First-principles data

formula & symmetry & case & functional & result & measured \\
\hline
C1 N1 Ti2 & R-3m & - & r²SCAN, from the Fermi surface & average plasma frequency ω_p 6.20 eV & - \\
N4 Sr1 Ta2(111) surface & Cmcm & - & r²SCAN & surface energy σ 1.16 J m⁻² & - \\
As2Se5 & Fdd2 & - & r²SCAN & density 3.88 g cm⁻³; energy relative to competing phases 30 meV/atom; atomization energy per atom 2.70 eV atom⁻¹ & As2Se5 (amorphous, glass): density = 4.53 g/cm³ \\
Pb4Zr3TiO12 & P1 & carriers: holes & HSE & HSE06 hole effective mass along the lightest direction 0.71 m_e; m_h* in the heaviest direction (HSE06) 1.06 m_e; assured hole density-of-states effective mass (HSE06) 0.95 m_e; valence band complexity factor N_v*K* from HSE06 2.9; assured N_v*K* for holes (HSE06) 1.3; minimum vertical separation between the two highest valence bands near the VBM (HSE06) 0.47 eV & - \\
MgZrO3 & R-3 & (20-25) surface & r²SCAN & surface energy σ 1.30 J m⁻² & - \\
As4 Mg1 Sn2 Zn1 & I-4 & - & r²SCAN+rVV10 & magnetization M 0.00 μ_B/atom & - \\
BeGeN2 & I-42d & - & r²SCAN & magnetization M 0.00 μ_B/atom & - \\
Cu2 La4 O1 & I4/mmm & - & r²SCAN & magnetization M 0.00 μ_B/atom & - \\
Ag2 Be1 Si1 Te4 & I-42m & temperature: 900, bands: hse06, carriers: holes, doping: 19 & derived from AMSET without the carriers' screening of phonons (r²SCAN's bands fitted to HSE06's, with spin-orbit coupling), and from the phonons' Boltzmann equation (r²SCAN) & p-type zT_max at 900 K with κ_lat extrapolated from 300 K 1.18 & - \\
LiGdMo2O8 (lithium gadolinium double molybdate) & P2/c & (010) surface plane & r²SCAN+U & surface energy σ 0.39 J m⁻² & - \\
Sc3 Si1 Te2 & Immm & - & r²SCAN+rVV10 & V/N 23.6 Å3/atom & - \\
Ca3PdZn2 & Pnma & - & r²SCAN & magnetization M 0.00 μ_B/atom & - \\